Calculated properties

When splitting of chemisorbed AlBrCl into adsorbed AlBr and a chlorine adatom on Al-terminated Al3Ti(110) is calculated with harmonic transition-state theory on rev-vdW-DF2 (remark: this method missed its lab check on barriers), the log₁₀ of the forward rate constant kf (s⁻¹) at 200 °C is 8.5, the log₁₀ of the forward rate constant kf (s⁻¹) at 300 °C is 9.2, the log₁₀ of the forward rate constant kf (s⁻¹) at 400 °C is 9.7 and the log10 of the reverse rate constant in s⁻¹ at 300 °C, per site at unit coverages is 12.3.
When the reaction CH3C* → CH3* + C* on Ru/Si-terminated CsCl-type RuSi(110) is calculated with optB88-vdW//rev-vdW-DF2 (remark: not checked against measurements), the reaction energy E_rxn, non-interacting separate adsorbates is 0.89 eV.
We ran ωB97X-D3(BJ) on the transition structure for the gas-phase conversion of Si(CH3)3(OCH3) and Si(NH2)(OSiH3)3 into Si(CH3)3(NH2) and Si(OCH3)(OSiH3)3 (singlet path; second reactant: a molecular model of an amino group on oxide; surface modeled: silicon oxynitride) and found that its magnitude of ν_imag is 94 cm⁻¹ and its Hirshfeld charge of the first reactant fragment is 0.04 e.
When intact adsorbed acetic acid on clean Mo(110) (θ = 0.89 nm⁻²) is calculated with r²SCAN on r²SCAN+rVV10 geometries, the surface work function in the presence of the adsorbate is 4.00 eV.
When La on Zr's site in HfZrO4 in Pc (polar orthorhombic phase, Hf and Zr in alternate (001) planes, charge +2, spin 3/2, about C1 symmetry, nucleus: Zr with 7 O at 2.01 to 2.26 Å, 2.2 Å from the atom with the most spin) is calculated with DD-PBE0 on HSE06 geometries (remark: a lower, rearranged state exists; the ground state is unsure; the defect's images may have set the spin's place; the isotropic part is numerically unsure by about 3 MHz; the isotropic part lacks core polarization), the ⁹¹Zr Fermi contact term A_iso is 5.42 MHz.
We ran r²SCAN-D4//ωB97X-D3(BJ) on the gas-phase reaction WCl5 + cyclo[OSiH2OSiH2OSiH2] → W(OSiH2OSiH2OSiH2Cl)Cl4 (second reactant: a molecular model of a siloxane ring of three Si; surface modeled: silica) (remark: not checked against measurements; the new group bends back onto the metal, which a surface may not allow; strong spin-orbit coupling is left out; the bond is only partly broken in the product) and found that its heat of reaction ΔH at 298 K is -53.5 kJ/mol.
We ran r²SCAN-D4//ωB97X-D3(BJ) on the gas-phase dissociation Al(OiPr) → Al + OiPr (remark: not checked against measurements) and found that its ΔE_diss(0 K) is 4.88 eV.
When the first transition state in the aqueous cleavage of the Si-N bond of Si(OSiH3)2(OH)-NHSiH3 (a cluster model of silicon oxynitride) by acid hydrolysis with H3O⁺ (3 further explicit waters, etchant at 1 mol/L, associative path; at this point: Si-O forms) is calculated with B3LYP-D4/C-PCM, the internuclear distance of the scissile Si–N bond to the leaving group is 1.876 Å, the magnitude of the imaginary frequency ν‡ is 112 cm⁻¹, the forming Si–O bond distance is 2.392 Å and the angle of the bond being formed to the leaving-group bond is 177 degrees.
When the reaction In* + 3 F* + 3 SiCl4(g) → In vacancy + InCl3(g) + 3 SiFCl3(g) at a top In atom (originally bonded to 3 O and 3 F) on fluorinated In2O3(111) surface of the bixbyite phase at a F coverage of 3.4 nm⁻² (lateral cell area of 1.78 nm²) is calculated with ωB97M-V//r²SCAN+rVV10 (remark: r2SCAN+rVV10 missed its lab check on which materials etch), the overall reaction energy per atom removed is 3.19 eV.
We ran vdW-DF2 on SiMe3(OMe) adsorbed on bare Ru(0001) (undissociated, 0.99 molecules/nm²) (remark: the same calculation in r2SCAN+rVV10 missed its lab check) and found that its adsorption energy E_ads (negative = exothermic) is -0.54 eV.
We ran unimolecular rate theory on ωB97M-V//PBE0-D3(BJ) on gaseous RuO2 (partial pressure 10 Pa in 100 Pa of N2) (remark: this method missed its lab check on main-group rates; the fastest channel needs a change of spin, so may be far slower; spin-orbit coupling is treated only roughly) and found that its decadic logarithm of the maximum total rate coefficient for single-step unimolecular decomposition in s⁻¹ at 100 °C is -61.6, its decadic logarithm of the maximum total rate coefficient for single-step unimolecular decomposition in s⁻¹ at 200 °C is -46.6, its decadic logarithm of the maximum total rate coefficient for single-step unimolecular decomposition in s⁻¹ at 300 °C is -36.8 and its decadic logarithm of the maximum total rate coefficient for single-step unimolecular decomposition in s⁻¹ at 400 °C is -30.0.
When the prereaction complex for the ligand exchange TiF4(g) + Al(CH3)2Cl(g) → TiClF3(g) + Al(CH3)2F(g) (2S+1 = 1) is calculated with PBE0-D3(BJ)//ωB97X-D3(BJ) (remark: not checked against measurements), the enthalpy change from the free reactants at 298 K is -47.5 kJ/mol.
We ran rev-vdW-DF2 on subsurface interstitial N under the Al-terminated θ-CuAl2(001) surface (1.4 N atoms/nm², most stable site up to 2.15 Å deep) and found that its smallest of the three nitrogen vibration frequencies in the rigid-lattice approximation is 375 cm⁻¹, its vibrational wavenumber of N in the frozen host (intermediate mode of three) is 573 cm⁻¹ and its ν_max(N) (highest of 3 modes, fixed host) is 661 cm⁻¹.
When [Ga(H2O)6]³⁺ + CN⁻ ⇌ [Ga(CN)(H2O)5]²⁺ + H2O in water (ligand, in any protonation state: cyanide) is calculated with ωB97M-V/SMD//B3LYP-D4 with no outer waters (remark: this method missed its lab check; the method's mean absolute error on like measurements is 8.1 log units), the binding constant expressed as log10 K at 25 °C is 13.5 and the standard Gibbs free energy of reaction at 25 °C is -77.3 kJ/mol.
We ran HSE06 on a regular Hf-O bond near the interface of monoclinic HfO2(001) on amorphous SiO2 (0.3 Å into the monoclinic HfO2 from interface 1, total charge 0, reaction: Hf-O + H2O → Hf-OH + H-O) (remark: one path at one site in one model; not checked against measurements) and found that its forward activation energy is 1.50 eV, its barrier height for the reverse reaction is 0.93 eV and its reaction energy, ΔE is 0.57 eV.
We ran transition-state theory on HSE06-D3(BJ)//r²SCAN+rVV10 on the reaction SiH2Cl2(g) → SiHCl2* + H* (dissociative adsorption; SiHCl2 goes to the Si atom and H to the Ge atom) at the two atoms of one dimer (bare Si and bare Ge) on clean Si0.5Ge0.5(001)-(2×1) surface, pseudomorphically strained to Si (−2.0% strain) (2.36 nm² slab cell) (remark: r2SCAN+rVV10 missed its lab check on barriers; one random arrangement of the alloy) and found that its log10 k (s⁻¹) for barrier crossing from the adsorbed state, 800 °C is 9.9 and its log10 k (s⁻¹) for barrier crossing from the adsorbed state, 1000 °C is 10.2.
When oxygen vacancy near the a-HfO2/a-InGaZnO4 interface (1.0 Å into the amorphous InGaZnO4 from interface 1, total charge 0, reaction: the O vacancy + H2 → 2 H on its cations) is calculated with HSE06 (remark: one path at one site in one model; an end point may not be fully relaxed; not checked against measurements), the forward activation energy is 0.96 eV, the barrier height for the reverse reaction is 0.55 eV and the reaction energy, ΔE is 0.42 eV.
When the gas-phase dissociation Ti(NMe2)(OH)⁻ → Ti(OH) + NMe2⁻ is calculated with ωB97M-V//ωB97X-D3(BJ) (remark: not checked against measurements; a ground state's spin is unsure), the reaction energy for dissociation at 0 K is 3.50 eV.
When an O atom (neighbours Ga at 1.85 Å (which has 4 O), Ga at 1.97 Å (5 O), In at 2.13 Å (6 O); 2.36 Å from the defect) at an O vacancy holding one H (charge +1; as H on metal; the missing O was bonded to 2 Ga and 1 Zn; nearest metals Ga at 1.9 Å, Zn at 1.9 Å, Ga at 2.4 Å, Ga at 2.4 Å and Ga at 3.4 Å) in amorphous In-Ga-Zn oxide (In:Ga:Zn = 2:1:1) is calculated with LAK ΔSCF on r²SCAN geometries (remark: not checked against measurements; a learned potential made the glass; without the cell's charged background, about 0.2 eV higher per unit of positive charge), the EB(O 1s) − ⟨EB(O 1s, defect-free film)⟩ is 0.34 eV.
When a Ga atom (bonded to 4 O; 3.57 Å from the defect) at an O vacancy holding two H (charge +2; as one H on metal and a hydroxyl; the missing O was bonded to 1 Ga and 3 Zn; nearest metals Ga at 1.9 Å, Zn at 1.9 Å, Zn at 2.1 Å, Zn at 2.8 Å and Zn at 3.3 Å) in amorphous Ga-Zn oxide (Ga:Zn = 1:2) is calculated with r²SCAN (remark: such values missed their lab check; a learned potential made the glass), the C_Q(⁷¹Ga) is 19.3 MHz and the electric-field-gradient (EFG) asymmetry η is 0.68.
When a two-atom system of uncharged Ti and La in free space (lowest-energy electronic solution found, vs. two non-interacting atoms) is calculated with scalar-relativistic CCSD(T) (remark: not checked against measurements; less sure, as one determinant describes the pair poorly), the interaction energy at a separation of 1.8 Å is 3.434 eV, the interaction energy at a separation of 2 Å is 0.081 eV and the interaction energy at a separation of 2.2 Å is -1.002 eV.
When the aqueous oxidation of the Si-Si bond of SiH3-SiH3 (a cluster model of silicon) by H2O2 with HF (3 extra waters included explicitly, relative to the preassociated etchant at 1 M, single-step oxidation path) is calculated with PBE0-D3(BJ)/SMD//B3LYP-D4 (remark: this method missed its lab check), the Gibbs free energy of the reactant complex relative to the separated reactants at 25 °C is 26.2 kJ/mol, the Gibbs energy of the transition state relative to the separated reactants (2 Si-O bonds form, Si-Si breaks, O-O breaks and 4 H transfers, 25 °C) is 117.1 kJ/mol and the product-complex free energy at 25 °C, referenced to the free reactants is -459.3 kJ/mol.
When a Ga atom (bonded to 4 O; 2.67 Å from the defect) at an O vacancy holding one H (charge -1; as H on metal; the missing O was bonded to 1 In, 1 Ga and 1 Zn; nearest metals In at 1.9 Å, Ga at 2.1 Å, Zn at 2.1 Å, Ga at 2.8 Å and Ga at 3.2 Å) in amorphous-phase InGaZnO4 is calculated with r²SCAN (remark: not checked against measurements; a learned potential made the glass; it may ionize in a larger cell; metals trap two of the electrons, and in HSE06 such forms are almost never as stable as charge +1; without the cell's charged background, about 0.2 eV higher per unit of positive charge; with the core hole its sign may differ), the Ga 1s BE shift (initial state only) vs. mean Ga BE of the defect-free film is -0.22 eV and the Ga 1s binding energy shift without final-state effects, relative to the same atom in the absence of the defect is -0.27 eV.
We ran PBE0-D3(BJ)/SMD//B3LYP-D4 with no outer waters on the reaction of [Pt(H2O)4]²⁺ with C2H4NO2⁻ in water to give [Pt(C2H4NO2)(H2O)2]⁺ and 2 H2O (ligand, in any protonation state: glycinate) (remark: the same calculation in ωB97M-V/SMD missed its lab check; the method's mean absolute error on like measurements is 8.8 log units) and found that its binding constant expressed as log10 K at 25 °C is 32.6.